Computed values

AsGa4In2P5 [Cm, no. 8], -1.2% [100] uniaxial strain
functional: PBEsol
a-axis length: 20.37 Å
b lattice parameter: 3.968 Å
c lattice constant: 6.546 Å
mass per unit volume: 4.635 g/cm^3
avg. NN distance rNN: 2.391 Å
distance from gallium to the closest atom in its first coordination shell: 2.311 Å

PdPtSi2 [Pmn21, no. 31], under biaxial strain of +2.4% in the (100) plane
functional: PBEsol
a-axis length: 3.428 Å
b lattice parameter: 5.694 Å
c lattice constant: 6.151 Å
mass per unit volume: 9.893 g/cm^3
avg. NN distance rNN: 2.449 Å
distance from silicon to the closest atom in its first coordination shell: 2.443 Å